Calculations on niobium telluride (NbTe2) (space group No. 42) with r2SCAN+rVV10 yield a ratio of absorption cross-section to particle volume for a small sphere suspended in water at wavelengths of 400 to 700 nm of 7.1 μm²/μm³ and a ratio of absorption cross-section to particle volume for a small sphere suspended in water at wavelengths of 700 to 1350 nm of 3.4 μm²/μm³.

With r2SCAN+rVV10, we obtain for gallium tin telluride (GaSn4Te5) (space group No. 71) a ratio of absorption cross-section to particle volume for a small sphere suspended in water at wavelengths of 400 to 700 nm of 8.7 μm²/μm³ and a ratio of absorption cross-section to particle volume for a small sphere suspended in water at wavelengths of 700 to 1350 nm of 1.3 μm²/μm³.

With r2SCAN, we obtain for ordered Hf0.25Zr0.75Si (space group No. 6) a ratio of absorption cross-section to particle volume for a small sphere suspended in water at wavelengths of 400 to 700 nm of 14 μm²/μm³ and a ratio of absorption cross-section to particle volume for a small sphere suspended in water at wavelengths of 700 to 1350 nm of 4.9 μm²/μm³.

With r2SCAN, we obtain for the Ti-Rh-Sn compound TiRhSn (space group No. 189) a ratio of absorption cross-section to particle volume for a small sphere suspended in water at wavelengths of 400 to 700 nm of 10 μm²/μm³ and a ratio of absorption cross-section to particle volume for a small sphere suspended in water at wavelengths of 700 to 1350 nm of 3.0 μm²/μm³.

Calculations on aluminum telluride (Al3Te4) (space group No. 166) with r2SCAN+rVV10 yield a ratio of absorption cross-section to particle volume for a small sphere suspended in water at wavelengths of 400 to 700 nm of 5.7 μm²/μm³ and a ratio of absorption cross-section to particle volume for a small sphere suspended in water at wavelengths of 700 to 1350 nm of 8.9 μm²/μm³.

With r2SCAN, we obtain for Ti4CuInN2 (space group P-6m2) a ratio of absorption cross-section to particle volume for a small sphere suspended in water at wavelengths of 400 to 700 nm of 14 μm²/μm³ and a ratio of absorption cross-section to particle volume for a small sphere suspended in water at wavelengths of 700 to 1350 nm of 5.4 μm²/μm³.

Calculations on the Nb-Rh-Ir-Zn compound NbRhIrZn (space group No. 119) with r2SCAN yield a ratio of absorption cross-section to particle volume for a small sphere suspended in water at wavelengths of 400 to 700 nm of 7.9 μm²/μm³ and a ratio of absorption cross-section to particle volume for a small sphere suspended in water at wavelengths of 700 to 1350 nm of 3.8 μm²/μm³.

Calculations on TaPt9Ga2 (space group P4/mmm) with r2SCAN yield a ratio of absorption cross-section to particle volume for a small sphere suspended in water at wavelengths of 400 to 700 nm of 8.1 μm²/μm³ and a ratio of absorption cross-section to particle volume for a small sphere suspended in water at wavelengths of 700 to 1350 nm of 2.5 μm²/μm³.

With r2SCAN+U, we obtain for barium nickel ruthenium oxide (Ba2NiRuO6) (space group No. 225) a ratio of absorption cross-section to particle volume for a small sphere suspended in water at wavelengths of 400 to 700 nm of 17 μm²/μm³ and a ratio of absorption cross-section to particle volume for a small sphere suspended in water at wavelengths of 700 to 1350 nm of 1.6 μm²/μm³.

Calculations on the Ca-Ag-In compound Ca2AgIn (space group No. 123) with r2SCAN yield a ratio of absorption cross-section to particle volume for a small sphere suspended in water at wavelengths of 400 to 700 nm of 31 μm²/μm³ and a ratio of absorption cross-section to particle volume for a small sphere suspended in water at wavelengths of 700 to 1350 nm of 8.7 μm²/μm³.

With r2SCAN, we obtain for the Ca-Au-In compound Ca4Au3In (space group No. 47) a ratio of absorption cross-section to particle volume for a small sphere suspended in water at wavelengths of 400 to 700 nm of 41 μm²/μm³ and a ratio of absorption cross-section to particle volume for a small sphere suspended in water at wavelengths of 700 to 1350 nm of 3.7 μm²/μm³.

Calculations on AsLaO2Ti (space group No. 63) with r2SCAN yield a ratio of absorption cross-section to particle volume for a small sphere suspended in water at wavelengths of 400 to 700 nm of 7.8 μm²/μm³ and a ratio of absorption cross-section to particle volume for a small sphere suspended in water at wavelengths of 700 to 1350 nm of 3.9 μm²/μm³.

With r2SCAN, we obtain for MgCu2Ga (space group Fm-3m) a ratio of absorption cross-section to particle volume for a small sphere suspended in water at wavelengths of 400 to 700 nm of 9.4 μm²/μm³ and a ratio of absorption cross-section to particle volume for a small sphere suspended in water at wavelengths of 700 to 1350 nm of 8.9 μm²/μm³.

Calculations on AsSSc2 (space group No. 166) with r2SCAN yield a ratio of absorption cross-section to particle volume for a small sphere suspended in water at wavelengths of 400 to 700 nm of 13 μm²/μm³ and a ratio of absorption cross-section to particle volume for a small sphere suspended in water at wavelengths of 700 to 1350 nm of 19 μm²/μm³.

With r2SCAN, we obtain for the Sc-Ru-Ga compound Sc6RuGa2 (space group No. 189) a ratio of absorption cross-section to particle volume for a small sphere suspended in water at wavelengths of 400 to 700 nm of 17 μm²/μm³ and a ratio of absorption cross-section to particle volume for a small sphere suspended in water at wavelengths of 700 to 1350 nm of 6.7 μm²/μm³.

With r2SCAN, we obtain for Zr3Al2O (space group P4132) a ratio of absorption cross-section to particle volume for a small sphere suspended in water at wavelengths of 400 to 700 nm of 13 μm²/μm³ and a ratio of absorption cross-section to particle volume for a small sphere suspended in water at wavelengths of 700 to 1350 nm of 4.9 μm²/μm³.